DFT results

monoclinic CsSc4Zr8N15 (space group C2/m, No. 12)
functional: r²SCAN
negative of the reaction energy with solid Cu: 0.00 eV per Cu atom
mass of Cu taken up in step 1 relative to initial sample mass: 0.0 %

tetragonal LaCoSi (space group P4/nmm, No. 129)
functional: r²SCAN
negative of the reaction energy with solid Cu: 0.08 eV per Cu atom
mass of Cu taken up in step 1 relative to initial sample mass: 28.1 %

Sc5Zr4N10 (space group C2/m)
functional: r²SCAN
negative of the reaction energy with solid Cu: 0.00 eV per Cu atom
mass of Cu taken up in step 1 relative to initial sample mass: 0.0 %

monoclinic HfTa3N6 (space group P2_1/m, No. 11)
functional: r²SCAN
negative of the reaction energy with solid Cu: 0.00 eV per Cu atom
mass of Cu taken up in step 1 relative to initial sample mass: 0.0 %

Ta2N3F (space group P21)
functional: r²SCAN
negative of the reaction energy with solid Cu: 0.00 eV per Cu atom
mass of Cu taken up in step 1 relative to initial sample mass: 0.0 %

Ga2Ti2O7 (space group P2/m)
functional: r²SCAN
negative of the reaction energy with solid Cu: 0.00 eV per Cu atom
mass of Cu taken up in step 1 relative to initial sample mass: 0.0 %

trigonal YHfN2F (space group P-3m1, No. 164)
functional: r²SCAN
negative of the reaction energy with solid Cu: 0.00 eV per Cu atom
mass of Cu taken up in step 1 relative to initial sample mass: 0.0 %

orthorhombic LiTa6C6F2 (space group Pmma, No. 51)
functional: r²SCAN
negative of the reaction energy with solid Cu: 0.00 eV per Cu atom
mass of Cu taken up in step 1 relative to initial sample mass: 0.0 %